{"compound": "orthorhombic Ba3Ge2Si2", "space_group": "#71", "method": "N12", "N(E) within ~0.4 eV of E_F [states/eV per atom]": 0.625}
{"compound": "monoclinic PdNi2AuIn6", "space_group": "#6", "method": "SCAN", "N(E) within ~0.4 eV of E_F [states/eV per atom]": 0.253}
{"compound": "trigonal Ti2Mo2SSe7", "space_group": "#156", "system": "neutral Ti vacancy (site 1 of 2), 36-atom simulation cell", "method": "MS-PBEl", "remark": "doubtful: the cells may differ in a second way, such as a distortion that only some of them made, so their differences needn't come from the stated change", "N(E) within ~0.4 eV of E_F [states/eV per atom]": 0.302}
{"compound": "ScCoAl5", "space_group": "P4/mmm", "method": "TM", "N(E) within ~0.4 eV of E_F [states/eV per atom]": 0.333}
{"compound": "trigonal Ge3Si2C", "space_group": "#156", "method": "PBEsol", "N(E) within ~0.4 eV of E_F [states/eV per atom]": 0.136}
{"compound": "PtPd5As", "space_group": "P4/mmm", "method": "SOGGA", "N(E) within ~0.4 eV of E_F [states/eV per atom]": 0.890}
{"compound": "La3YGa4", "space_group": "P4/mmm", "system": "neutral C interstitial, 32-atom cell", "method": "LDA", "N(E) within ~0.4 eV of E_F [states/eV per atom]": 0.622}
{"compound": "tetragonal Ca2LaCu", "space_group": "#99", "system": "neutral Cu on the La site, 32-atom simulation cell", "method": "r2SCAN", "N(E) within ~0.4 eV of E_F [states/eV per atom]": 0.978}
{"compound": "BaLaTe2", "space_group": "R3m", "method": "PBEsol", "N(E) within ~0.4 eV of E_F [states/eV per atom]": 0.555}
{"compound": "tetragonal SrLa2AlO", "space_group": "#123", "system": "neutral O vacancy, 30-atom simulation cell", "method": "PBEsol", "N(E) within ~0.4 eV of E_F [states/eV per atom]": 0.712}
{"compound": "Bi2Te3-type In2Te3", "method": "HSE06", "N(E) within ~0.4 eV of E_F [states/eV per atom]": 0.221}
{"compound": "orthorhombic Mg4La2RhAg", "space_group": "#38", "system": "K-for-La substitution (13-fold site), substitution level 1/8", "method": "r2SCAN+SOC", "N(E) within ~0.4 eV of E_F [states/eV per atom]": 0.572}